Within DFT-PBEsol, HfMn3Li8 (P3m1) (remark: not the ground state) is found to have a net magnetic moment of 0.91 μB per atom. trigonal BiIrLaO6 (P-31c) was studied in hybrid DFT (HSE06), where its net magnetic moment equals 0.11 μB per atom. Hf2MnPt9 (P4/mmm) was studied in rSCAN, where its net magnetic moment equals 0.41 μB per atom. Within PBEsol+SOC, orthorhombic CoNa2S2 (Ibam) is found to have a net magnetic moment of 0.58 μB per atom. Within mBEEF, L12 Al3Pu (+3% biaxial strain in the (001) plane) is found to have a net magnetic moment of 0.00 μB per atom. Ti2Pd4Ni2B (I4/mmm) was studied in DFT (r2SCAN), where its net magnetic moment equals 0.32 μB per atom. Within hybrid DFT (HSE06), monoclinic Mg2O8Ru3 (C2/m) is found to have a net magnetic moment of 0.31 μB per atom. Ag2CrO2 (P-3m1) (spins up-up-down) was studied in DFT-PBEsol, where its net magnetic moment equals 0.16 μB per atom. tetragonal As2BaCdMnO2Zn2 (I4mm) was studied in DFT (r2SCAN), where its net magnetic moment equals 0.52 μB per atom. Within DFT-PBEsol, La2CrAlO6 (P4/mmm) (on the lattice of Ac2CrAlO6) is found to have a net magnetic moment of 0.30 μB per atom. Within hybrid DFT (HSE06), orthorhombic Al5CoCu2NiRu (Amm2) is found to have a net magnetic moment of 0.08 μB per atom. Within hybrid DFT (HSE06), orthorhombic CrRuSb2 (Pmc21) is found to have a net magnetic moment of 0.81 μB per atom.